DFT results

Q: What does PBE give for tetragonal SrAl2HfO6 in #123?
A: The theoretical band gap is 2.1 eV.

Task: estimate the RPBE result for a sheet of GaS (biaxial strain ε∥ = +1.2%).
Answer: electron affinity 4.3 eV

Q: What does revPBE give for tetragonal PbVO4 in #141?
A: The theoretical band gap is 0.0 eV.

Q: What does HSE06@PBE give for monoclinic ordered WS1.25Se0.75 in #8 (Cm ordering, 50% unlike pairs)?
A: The theoretical smallest direct gap is 1.875 eV.

Task: estimate the PBEsol result for orthorhombic MgY2NiLi in #65.
Answer: density of states within about 0.2 eV of the Fermi level 0.678 states/eV per atom

Task: estimate the PBEsol result for wurtzite ZnS in P63mc.
Answer: density 4.206 g/cm³, mean distance to the nearest neighbour 2.319 Å, lattice constant a 3.783 Å, lattice constant c 6.208 Å and mean distance from the Zn site to its 4 nearest neighbours 2.320 Å
Measurements on ZnS (P63mc) find a density of 4.09 g/cm³ (wurtzite 2H, X-ray density) and a = 3.82, c = 6.26 Å (wurtzite 2H, synthetic).

Q: What does r²SCAN+D3(BJ) give for In3GaTe4 in P3m1?
A: The elastic constant C33 is 26.28 GPa, the elastic constant C44 is 9.19 GPa and the Poisson's ratio (Hill average) is 0.241.

Task: estimate the PBEsol result for MnP-type FeAs in Pnma (+1.5% biaxial strain in the (001) plane).
Answer: magnetic moment 0.0 μB/atom

Q: What does r2SCAN give for rhombohedral B2NSb in #160?
A: The volume is 12 Å³/atom.

Task: estimate the RPBE result for trigonal InAlPAs in #156 (biaxial ε∥ = +1%, (0001) plane).
Answer: lowest optical phonon at the zone centre (negative if imaginary) 63.05 cm⁻¹

Task: estimate the PBE+D3(BJ) result for rhombohedral Sc3InS3Se3 in #160.
Answer: formation energy -1.5 eV/atom

Task: estimate the PBEsol result for tetragonal K2TaSbO6 in #123 (+2% strain applied along the [110] axis).
Answer: volume 13 Å³/atom